gas-phase ligand exchange between MoI4 and SiH(CH3)3 to form MoHI3 and SiI(CH3)3 by ωB97X-D3(BJ) → length of the newly formed Mo–H bond in the first product 1.65 Å, Mayer bond order (MBO) of the newly formed Mo–H bond in the first product 0.97, q_Hirshfeld(Mo) in product 1 0.36 e, Si-I distance (new bond, second product) 2.45 Å, Mayer bond order of the new Si-I bond in the second product 1.06, Hirshfeld charge at the Si center of the second product 0.35 e